First-principles data

Within r2SCAN, Cd2Ag3 (Immm) (-3% uniaxial strain along [001]) is found to have a theoretical bandgap of 0.00 eV.
Within MACE-MPA-0 (machine-learned potential), orthorhombic Al1 Ga1 Rh4 Sn2 (Pmmm, no. 47) (cell parameters taken from Co4GaAlSn2) (remark: without LO-TO splitting) is found to have a highest optical phonon frequency at Γ of 363 cm-1.
hexagonal Se1 Te2 Zn3 (P63mc, no. 186) was studied in HSE06, where its theoretical bandgap equals 1.56 eV.
tetragonal Hg1 Te2 Zn1 (P-4m2, no. 115) ((001) in-plane biaxial strain of +1.5%) was studied in r2SCAN, where its a equals 4.538 angstrom, its c equals 6.258 angstrom, its theoretical density equals 6.715 g/cm^3, its mean distance to the closest neighbouring atom equals 2.719 angstrom, its minimum first-shell coordination distance d_min of Hg equals 2.837 angstrom and its first-shell Hg bond distance (max.) equals 2.837 angstrom.
Within PBEsol, CaBe2P2 (P-3m1) is found to have a formation energy of -0.77 eV/atom.
Within r2SCAN, monoclinic Ba1 I6 K2 Sr1 (C2/m, no. 12) is found to have an atomic volume of 46.3 Å3/atom.
trigonal Mo1 Se3 Te1 V1 (P3m1, no. 156) was studied in HSE06, where its theoretical bandgap equals 0.00 eV.
tetragonal F1 Gd1 Te1 (P4/nmm, no. 129) was studied in r2SCAN (remark: without LO-TO splitting), where its highest optical phonon frequency at Γ equals 275 cm-1.
cubic Al1 Mn1 Mo1 W1 (F-43m, no. 216) was studied in r2SCAN (remark: without LO-TO splitting), where its highest optical phonon frequency at Γ equals 319 cm-1.
VSb2 (I4/mcm) was studied in MACE-MPA-0 (machine-learned potential), where its frequency of the lowest Γ-point optical mode (negative values denote imaginary frequencies) equals 100.0 cm-1.
Within PBEsol, monoclinic As2 B4 N1 P1 (Pm, no. 6) (remark: doubtful: the gap is so narrow that the bands may be crossed or inverted) is found to have a theoretical bandgap of 0.02 eV.
rhombohedral Cu4 P2 Sr1 (R-3m, no. 166) was studied in PBEsol, where its atomic volume equals 15.2 Å3/atom.
Ti8Al2BiSb (P-1) was studied in N12, where its electronic DOS in a window of about ±0.4 eV centered on the Fermi energy equals 1.015 states/eV per atom.
Within AM05, hexagonal Sc3 Y1 (P63/mmc, no. 194) is found to have an atomic volume of 25.6 Å3/atom.
Within r2SCAN, trigonal Mg2 S3 Se1 Zn2 (P3m1, no. 156) is found to have an atomic volume of 21.9 Å3/atom.
orthorhombic Cs1 P1 S1 Se2 (Immm, no. 71) (uniaxial [100] strain of +1.6%) was studied in r2SCAN, where its atomic volume equals 34.5 Å3/atom.